Computed values

[HISS] near-interface N_Si–H complex in SiO2/Si(001) model 2, 8.3 Å deep in Si, measured from interface 1 (remark: one site in one model; shallow levels aren't counted; the passivant doesn't stay bonded at the defect): most stable charge state over the full Si bandgap = 0.00 e